Computed values

According to r²SCANh, La₇CrTi₈Sb₈O₄₈ (P312, trigonal) has a density of 5.59 g/cm³ and an energy above competing phases of 49 meV/atom.
At the r²SCAN+rVV10 level, Rb₂SnO₂ (P-1, triclinic) shows a density of 4.47 g/cm³, an energy above competing phases of -12 meV/atom and a cohesive energy of 3.71 eV/atom.
At the r²SCAN+rVV10 level, Ba₇Bi₃O₂ (I4/mmm, tetragonal) shows a density of 6.41 g/cm³, an energy above competing phases of 18 meV/atom, a cohesive energy of 4.13 eV/atom and a states at Fermi level of 0.38 per eV per atom.
According to r²SCAN, HfIrSi (Pnma, orthorhombic) has a density of 14.07 g/cm³, an energy above competing phases of -116 meV/atom, a cohesive energy of 7.21 eV/atom and a states at Fermi level of 0.58 per eV per atom.
According to r²SCAN+rVV10, Hg16Zn8CSe24 (P1) (no spin) has a density of 7.34 g/cm³, a cohesive energy of 2.31 eV/atom and a states at Fermi level of 0.019 per eV per atom.
At the DFT-LDA level, SrCa₅O₆ (C2/m, monoclinic) shows a density of 3.91 g/cm³ and an energy above competing phases of 19 meV/atom.
At the r²SCAN level, Pb₂SnO₄ (lead-tin yellow type I) (P4₂/mbc, tetragonal) shows a density of 8.04 g/cm³, an energy above competing phases of -25 meV/atom and a cohesive energy of 4.40 eV/atom.
According to r²SCAN, Pd₂BiTe (P-6m2, hexagonal) has a density of 10.28 g/cm³, an energy above competing phases of -1 meV/atom, a cohesive energy of 3.54 eV/atom and a states at Fermi level of 0.47 per eV per atom.
At the r²SCAN level, Hf20Zr4C16Br (P1) (no spin) shows a density of 11.28 g/cm³, a cohesive energy of 7.49 eV/atom and a states at Fermi level of 0.44 per eV per atom.
At the r²SCAN+U+rVV10 level, SrCuF₄ (I4/mcm, tetragonal) shows a density of 4.52 g/cm³ and an energy above competing phases of -8 meV/atom.
At the r²SCAN level, Ca4HfN4 (P-1) shows a density of 4.34 g/cm³, an energy above competing phases of -16 meV/atom and a cohesive energy of 5.11 eV/atom.
At the HSE level, Sr2DyTaO6 (P21/c) shows a density of 7.26 g/cm³ and an energy above competing phases of -33 meV/atom.